Computed values

With DFT-PBEsol, we obtain for CoPtCu in P3m1 a volume of 13 Å³ per atom.